Computed values

## CaMgScIn in F-43m
HSE06 results
calculated band gap: 0.00 eV

## Al2RuCu in Fm-3m, on the lattice of Ti2RuCu
HSE06 results
calculated band gap: 0.00 eV

## In5Cl2Br3 in C2/m
DD-r2SCANH results
calculated band gap: 2.22 eV

## Ba2NF in R-3m, at 4 GPa
DD-RSH-CAM results
calculated band gap: 2.41 eV

## Hg2SbI2 in P-1
HSE06+D3(BJ) results
calculated band gap: 1.67 eV

## AlS (aluminum monosulfide) in Pnnm
HSE06 results
calculated band gap: 2.58 eV

## Y4FeRuNi2 in I4/mmm
r2SCAN+rVV10 results
calculated band gap: 0.00 eV

## Mg6GeO8 in Fm-3m
r²SCAN results
calculated band gap: 5.15 eV

## BaTeF6 in Fm-3m
HSE06 results
calculated band gap: 5.67 eV

## Ga6N2SbAs3 in P1
HSE06 results
calculated band gap: 0.00 eV

## SrMgS4 in I222
DD-RSH-CAM results
calculated band gap: 3.22 eV

## Ta3Ir5 in Amm2, P = 6 GPa
r2SCAN+SOC results
calculated band gap: 0.00 eV